First-principles data

compound	system	functional	remark	result
amorphous SiO2 network	reaction Si-O + CH3OH → Si-OCH3 + H-O of one molecule with one Si-O bond, at one 1.62 Å bond picked as typical, with the attacked Si bonded to 4 O, and the leaving O to 2 Si at an angle of 142° to the bond, in the product	r²SCAN+rVV10	a learned potential made the glass	distance between the attacked Si and the leaving O 3.24 Å; distance between the attacked Si and the O of the molecule 1.60 Å; distance between the O of the molecule and the transferred H 2.63 Å; d(O_leaving–H_transferred) 0.97 Å
OSG (SiCOH) with one methyl group per three Si atoms (modeled as Si30C10O55H30)	reaction Si-O + HF → Si-F + H-O of one molecule with one Si-O bond, at one 1.62 Å bond picked as typical, with the attacked Si bonded to 4 O, and the leaving O to 2 Si at an angle of 132° to the bond, with the molecule beside it, before it reacts	r²SCAN+rVV10	the glass is a bond-switching model	distance between the attacked Si and the leaving O 1.64 Å; distance between the attacked Si and the F of the molecule 3.80 Å; distance between the F of the molecule and the transferred H 0.95 Å; d(O_leaving–H_transferred) 1.79 Å
amorphous fluorinated silicon oxide (SiOF) with 7 at.% fluorine (simulation cell Si36F8O68)	reaction Si-O + NH3 → Si-NH2 + H-O of one molecule with one Si-O bond, at one 1.62 Å bond picked as typical, with the attacked Si bonded to 4 O, and the leaving O to 2 Si at an angle of 150° to the bond, with the molecule beside it, before it reacts	r²SCAN+rVV10	the glass is a bond-switching model	distance between the attacked Si and the leaving O 1.62 Å; distance between the attacked Si and the N of the molecule 3.59 Å; distance between the N of the molecule and the transferred H 1.02 Å; d(O_leaving–H_transferred) 4.30 Å
Si32C16O48H32 supercell representing OSG (SiCOH) with one CH2 bridge per three oxygen bridges	reaction Si-O + NH3 → Si-NH2 + H-O of one molecule with one Si-O bond, at one 1.62 Å bond picked for a low transition state, with the attacked Si bonded to 4 O, and the leaving O to 2 Si at an angle of 162° to the bond, in the product	r²SCAN+rVV10	the glass is a bond-switching model	distance between the attacked Si and the leaving O 3.04 Å; distance between the attacked Si and the N of the molecule 1.69 Å; distance between the N of the molecule and the transferred H 3.38 Å; d(O_leaving–H_transferred) 0.97 Å
phosphosilicate glass (PSG) with P:Si = 1:8 (Si32P4O74 model)	reaction Si-O + HBr → Si-Br + H-O of one molecule with one Si-O bond, at one 1.63 Å bond picked for a low transition state, with the attacked Si bonded to 4 O, and the leaving O to 2 Si at an angle of 127° to the bond, in the product	r²SCAN+rVV10	the glass is a bond-switching model	distance between the attacked Si and the leaving O 2.71 Å; distance between the attacked Si and the Br of the molecule 2.25 Å; distance between the Br of the molecule and the transferred H 2.38 Å; d(O_leaving–H_transferred) 0.97 Å
organosilicate glass (SiCOH) in porous form (methyl:Si = 2:3, cell formula Si27C18O45H54)	reaction Si-O + HF → Si-F + H-O of one molecule with one Si-O bond, at one 1.62 Å bond picked as typical, with the attacked Si bonded to 3 O and 1 C, and the leaving O to 2 Si at an angle of 141° to the bond, with the molecule beside it, before it reacts	r²SCAN+rVV10	the glass is a bond-switching model	distance between the attacked Si and the leaving O 1.65 Å; distance between the attacked Si and the F of the molecule 3.56 Å; distance between the F of the molecule and the transferred H 0.95 Å; d(O_leaving–H_transferred) 1.68 Å
amorphous Al2SiO5 network	reaction Si-O + NH3 → Si-NH2 + H-O of one molecule with one Si-O bond, at one 1.57 Å bond picked as typical, with the attacked Si bonded to 4 O, and the leaving O to 1 Si and 1 Al at an angle of 162° to the bond, in the product	r²SCAN+rVV10	a learned potential made the glass; other bonds change too; the attacked bond doesn't fully break	distance between the attacked Si and the leaving O 1.77 Å; distance between the attacked Si and the N of the molecule 1.85 Å; distance between the N of the molecule and the transferred H 3.20 Å; d(O_leaving–H_transferred) 0.98 Å
SiO2 glass with six Si atoms per OH group (represented by Si36O75H6)	reaction Si-OH + HF → Si-F + H2O of one molecule with one Si-OH bond, at one 1.61 Å bond picked as typical, with the attacked Si bonded to 4 O, and the leaving O to 1 H and 1 Si at an angle of 124° to the bond, with the molecule beside it, before it reacts	r²SCAN+rVV10	the glass is a bond-switching model	distance between the attacked Si and the leaving O 1.61 Å; distance between the attacked Si and the F of the molecule 4.67 Å; distance between the F of the molecule and the transferred H 0.97 Å; d(O_leaving–H_transferred) 3.56 Å